Computed values

Crystal  Symmetry  Case  Functional  Remark  Result
CoSi(BO3)2  #148  -  r2SCAN+U  the magnetic order is undecided  largest atom-resolved magnetic moment 2.66 μB; saturation magnetisation μ_0M_s 0.42 T; energy of the lowest non-ferromagnetic order relative to the ferromagnetic state 0.1 meV per magnetic atom
thorium silicide (Th7Si3)  #186  -  r2SCAN  -  mean atomic volume 28.4 A^3/atom
SrCeN2  Pmm2  U: 5, valence: 4  r2SCAN+U, with Ce⁴⁺ and U = 5 eV  -  E_g (r2SCAN+U, 4f electrons included) 0.17 eV
LuRh2 Laves phase(100) slab  -  another cut  r2SCAN  -  specific surface energy 2.12 J/m^2
NaGdBr3Cl  #2  -  r2SCAN+rVV10  -  mean atomic volume 27.8 A^3/atom
K4Sb2Br3Cl9  #2  -  HSEsol  -  calculated energy gap 0.79 eV
silver aluminum bromide (AgAlBr4)  #112  -  HSE06  -  calculated energy gap 4.37 eV
barium cobalt oxide (BaCo3O6)  #63  -  r2SCAN  -  density 5.40 g/cc; signed distance to the hull of all other phases (positive above) -36 meV atom⁻¹; cohesive energy 5.06 eV/atom; DOS at the Fermi level 0.21 per eV per atom